First-principles data

GLLB-SC gives a sheet of MoSSe (two layers, parallel, S over a hollow) a theoretical VBM–CBM gap of 1.2 eV. PBE+D3(BJ) gives a nanosheet of tin(IV) sulfide (SnS2) (two layers, turned 180°, S over S) a theoretical VBM–CBM gap of 1.5 eV. HSE06@PBE predicts that As2 Ca2 O1 Sr2 (I4/mmm) (1 + 1 superlattice) has a theoretical VBM–CBM gap of 2.1 eV. r²SCAN+D3(BJ) gives a nanosheet of calcium chloride (CaCl2) (two layers, parallel, Cl over Cl) a theoretical VBM–CBM gap of 6.2 eV. rev-vdW-DF2 gives a nanosheet of tantalum(IV) sulfide (TaS2) a theoretical VBM–CBM gap of 0.0 eV. HSEsol predicts that a nanosheet of molybdenum ditelluride (MoTe2) (two layers, turned 180°, Te over a hollow) has a theoretical VBM–CBM gap of 1.5 eV. HSE06@PBE gives a nanosheet of ordered In0.5Ga0.5S0.5Se0.5 (two layers, parallel, Se over a hollow) a theoretical VBM–CBM gap of 1.9 eV. HSE06@PBE predicts that ordered Si0.5Ge0.5O2 (F-43m) has a theoretical VBM–CBM gap of 6.2 eV.